{"compound": "NiPS", "space_group": "Pca21", "system": "(110) surface, 7.7 Å film", "method": "r²SCAN", "mean distance to the nearest neighbour [Å]": 2.142, "distance between the film's outermost nuclei [Å]": 7.689, "shortest distance between two atoms [Å]": 2.085}
{"compound": "monoclinic TeSe2", "space_group": "C2, monoclinic", "system": "freestanding sheet, 2L", "method": "HSE06+D3", "mean distance to the nearest neighbour [Å]": 2.427, "height between the outermost atoms [Å]": 5.974, "mean spacing of the layers [Å]": 4.197}
{"compound": "ScSe2", "system": "(001)-oriented film, t ≈ 10 Å, outermost Se atoms replaced with Te", "method": "PBEsol", "mean distance to the nearest neighbour [Å]": 2.592, "height between the outermost atoms [Å]": 9.302, "distance from a replaced site to the nearest atom of the rest of the film [Å]": 2.558}
{"compound": "Pb3SnS3Se", "space_group": "R3m", "system": "(11-20) surface, 6.3 Å film", "method": "HSE06", "mean distance to the nearest neighbour [Å]": 2.628, "distance between the film's outermost nuclei [Å]": 4.266, "shortest distance between two atoms [Å]": 2.382}
{"compound": "(010)-oriented orthorhombic ZnHgMgS3 surface", "space_group": "Imm2, orthorhombic", "system": "6.0 Å slab", "method": "HSE06", "mean distance to the nearest neighbour [Å]": 2.387, "distance between the film's outermost nuclei [Å]": 4.359, "shortest distance between two atoms [Å]": 2.299}
{"compound": "Sr3Al2Ge4", "space_group": "C2/m", "system": "(110) surface, 11.8 Å film", "method": "r²SCAN", "mean distance to the nearest neighbour [Å]": 2.740, "distance between the film's outermost nuclei [Å]": 10.96, "shortest distance between two atoms [Å]": 2.498}
{"compound": "P4N6O", "space_group": "Pnnm", "system": "(010) surface, 3.4 Å film", "method": "HSE06", "mean distance to the nearest neighbour [Å]": 1.545, "distance between the film's outermost nuclei [Å]": 2.117, "shortest distance between two atoms [Å]": 1.495}
{"compound": "MgNi4As2", "space_group": "P42/mnm", "system": "(001) surface, 7.3 Å film", "method": "r²SCAN", "mean distance to the nearest neighbour [Å]": 2.358, "distance between the film's outermost nuclei [Å]": 5.918, "shortest distance between two atoms [Å]": 2.282}
{"compound": "Y3Pd2", "space_group": "P4/mbm", "system": "(100) surface, 11.5 Å film", "method": "r²SCAN", "mean distance to the nearest neighbour [Å]": 2.854, "distance between the film's outermost nuclei [Å]": 9.976, "shortest distance between two atoms [Å]": 2.775}
{"compound": "(100)-oriented tetragonal VZr2Si2 surface", "space_group": "P4/mbm, tetragonal", "system": "13.3 Å slab", "method": "r²SCAN", "mean distance to the nearest neighbour [Å]": 2.570, "distance between the film's outermost nuclei [Å]": 12.17, "shortest distance between two atoms [Å]": 2.404}
{"compound": "PbTe", "space_group": "P63/mmc", "system": "(11-20) surface, 11.2 Å film", "method": "r²SCAN", "mean distance to the nearest neighbour [Å]": 3.161, "distance between the film's outermost nuclei [Å]": 8.961, "shortest distance between two atoms [Å]": 3.094}
{"compound": "Ni3In", "space_group": "P63/mmc", "system": "(10-10) surface, 4.6 Å film", "method": "PBEsol", "mean distance to the nearest neighbour [Å]": 2.392, "distance between the film's outermost nuclei [Å]": 3.241, "shortest distance between two atoms [Å]": 2.321}
{"compound": "(110)-oriented monoclinic W5Nb2Ta3 surface", "space_group": "P2/m, monoclinic", "system": "9.5 Å slab", "method": "r²SCAN", "mean distance to the nearest neighbour [Å]": 2.676, "distance between the film's outermost nuclei [Å]": 8.749, "shortest distance between two atoms [Å]": 2.483}
{"compound": "Sc3CoAl3Sn2", "space_group": "P-62m", "system": "(10-10) surface, 6.0 Å film", "method": "r²SCAN", "mean distance to the nearest neighbour [Å]": 2.634, "distance between the film's outermost nuclei [Å]": 4.526, "shortest distance between two atoms [Å]": 2.497}
{"compound": "(010)-oriented monoclinic Ga2In2As3Sb surface", "space_group": "Cm, monoclinic", "system": "8.4 Å slab", "method": "r²SCAN", "mean distance to the nearest neighbour [Å]": 2.528, "distance between the film's outermost nuclei [Å]": 7.610, "shortest distance between two atoms [Å]": 2.446}
{"compound": "(11-20)-oriented trigonal CaGeSeO6 surface", "space_group": "P312, trigonal", "system": "4.9 Å slab", "method": "HSE06", "mean distance to the nearest neighbour [Å]": 1.761, "distance between the film's outermost nuclei [Å]": 4.160, "shortest distance between two atoms [Å]": 1.624}
{"compound": "(100)-oriented tetragonal NiRhMo2 surface", "space_group": "I4/mmm, tetragonal", "system": "3.7 Å slab", "method": "r²SCAN", "mean distance to the nearest neighbour [Å]": 2.475, "distance between the film's outermost nuclei [Å]": 1.928, "shortest distance between two atoms [Å]": 2.469}
{"compound": "(010)-oriented orthorhombic NiPd5GeSi2 surface", "space_group": "Amm2, orthorhombic", "system": "5.6 Å slab", "method": "r²SCAN", "mean distance to the nearest neighbour [Å]": 2.354, "distance between the film's outermost nuclei [Å]": 3.939, "shortest distance between two atoms [Å]": 2.306}
{"compound": "(100)-oriented tetragonal BiIn2Ti5 surface", "space_group": "I4/mmm, tetragonal", "system": "4.2 Å slab", "method": "r²SCAN", "mean distance to the nearest neighbour [Å]": 2.837, "distance between the film's outermost nuclei [Å]": 3.103, "shortest distance between two atoms [Å]": 2.714}
{"compound": "(11-20)-oriented rhombohedral NiCoIn2Sb2 surface", "space_group": "R3m, rhombohedral", "system": "6.5 Å slab", "method": "r²SCAN", "mean distance to the nearest neighbour [Å]": 2.606, "distance between the film's outermost nuclei [Å]": 4.562, "shortest distance between two atoms [Å]": 2.530}
{"compound": "(100)-oriented tetragonal SnCd2SiAs4 surface", "space_group": "I-4, tetragonal", "system": "6.0 Å slab", "method": "HSE06", "mean distance to the nearest neighbour [Å]": 2.510, "distance between the film's outermost nuclei [Å]": 5.675, "shortest distance between two atoms [Å]": 2.351}
{"compound": "(10-11)-oriented rhombohedral Ir3Fe2 surface", "space_group": "R-3m, rhombohedral", "system": "9.2 Å slab", "method": "r²SCAN", "mean distance to the nearest neighbour [Å]": 2.538, "distance between the film's outermost nuclei [Å]": 8.431, "shortest distance between two atoms [Å]": 2.470}
{"compound": "(001)-oriented monoclinic RuTiO4 surface", "space_group": "P2_1/c, monoclinic", "system": "4.9 Å slab", "method": "r²SCAN", "mean distance to the nearest neighbour [Å]": 1.850, "distance between the film's outermost nuclei [Å]": 3.898, "shortest distance between two atoms [Å]": 1.821}
{"compound": "(10-10)-oriented rhombohedral MoTiC2 surface", "space_group": "R-3m, rhombohedral", "system": "4.4 Å slab", "method": "r²SCAN", "mean distance to the nearest neighbour [Å]": 1.984, "distance between the film's outermost nuclei [Å]": 3.356, "shortest distance between two atoms [Å]": 1.889}